DFT results

tetragonal spinel zinc orthogermanate
functional: HSE06 hybrid DFT
net moment: 0.00 μB/atom